First-principles data

formula & case & method & remark & σ_ion (total, electron impact, 100 eV) [Å²] & σ_ion (total, electron impact, 200 eV) [Å²] & σ_ion (total, electron impact, 500 eV) [Å²] & σ_ion (total, electron impact, 1000 eV) [Å²] \\
\hline
gaseous SiHFI2 & name: fluorodiiodosilane & binary-encounter-Bethe (BEB) theory on G0W0 levels//ωB97X-D3(BJ) & not checked against measurements & 13.5 & 10.2 & 5.77 & 3.45 \\
gaseous Ti(CH2tBu)Cl3 & name: trichloro(neopentyl)titanium & binary-encounter-Bethe (BEB) theory on G0W0 levels//ωB97X-D3(BJ) & not checked against measurements & 27.1 & 21.2 & 12.3 & 7.44 \\
gaseous SiCl(OMe)3 & name: chlorotrimethoxysilane & binary-encounter-Bethe (BEB) theory on G0W0 levels//ωB97X-D3(BJ) & not checked against measurements & 19.5 & 15.9 & 9.50 & 5.80 \\
gaseous GeOBr2 & name: dibromooxogermanium & binary-encounter-Bethe (BEB) theory on G0W0 levels//ωB97X-D3(BJ) & not checked against measurements & 12.0 & 9.24 & 5.30 & 3.18 \\
gaseous SnF2Br2 & name: dibromodifluorotin & binary-encounter-Bethe (BEB) theory on G0W0 levels//ωB97X-D3(BJ) & not checked against measurements & 12.5 & 10.1 & 5.99 & 3.66 \\
gaseous GeCl3(O2CH) & name: trichloro(formato)germane & binary-encounter-Bethe (BEB) theory on G0W0 levels//ωB97X-D3(BJ) & not checked against measurements & 16.8 & 13.5 & 7.93 & 4.81 \\
gaseous NiI2 & name: nickel diiodide & binary-encounter-Bethe (BEB) theory on G0W0 levels//ωB97X-D3(BJ) & not checked against measurements & 12.8 & 9.94 & 5.93 & 3.66 \\
gaseous BH3(AsH3) & name: (arsine)trihydridoboron & binary-encounter-Bethe (BEB) theory on G0W0 levels//ωB97X-D3(BJ) & not checked against measurements & 8.07 & 5.98 & 3.32 & 1.97 \\
gaseous Ga(CH2tBu)Cl2 & name: dichloro(neopentyl)gallium & binary-encounter-Bethe (BEB) theory on G0W0 levels//ωB97X-D3(BJ) & not checked against measurements & 22.8 & 18.2 & 10.8 & 6.63 \\
gaseous GeCl(OMe) & name: chloro(methoxo)germanium & binary-encounter-Bethe (BEB) theory on G0W0 levels//ωB97X-D3(BJ) & not checked against measurements & 11.3 & 8.82 & 5.11 & 3.08 \\
gaseous SnMe3Cl & name: chlorotrimethyltin & binary-encounter-Bethe (BEB) theory on G0W0 levels//ωB97X-D3(BJ) & not checked against measurements & 16.4 & 12.5 & 7.13 & 4.26 \\
gaseous TiCl4(NCMe) & name: (acetonitrile)tetrachlorotitanium & binary-encounter-Bethe (BEB) theory on G0W0 levels//ωB97X-D3(BJ) & not checked against measurements & 23.3 & 18.2 & 10.6 & 6.37 \\